At the HSE06 ΔSCF on r2SCAN geometries level, Te on Si's site next to interstitial Cl in diamond cubic Si (Fd-3m) (charge +1, atom: Te with 6 Si at 2.54 to 3.04 Å and 1 Cl at 2.73 Å, part of the defect) (remark: such values missed their lab check, which had only other elements; one k-point can split like atoms by about 0.3 eV) shows a core-level Te 3d binding-energy shift (relative to Te on Si's site at charge +2) of -1.39 eV.